Computed values

At the GGA-PBEsol level, the band of the twist of CH2 bonded to C and N (the lower in wavenumber of 2 such; one mode per cell) at the reacting site after the step O-H* + SiMe3(NEt2) → O-SiMe2(NEt2)* + CH4 on amorphous SiO2 with a surface OH density of 4.1 nm⁻² (in-plane cell area of 1.5 nm²) (remark: not checked against measurements; one small patch, and a learned potential made the glass; the product may have lower forms) shows an infrared intensity (per cell, field normal to the surface) of 0.1 km/mol.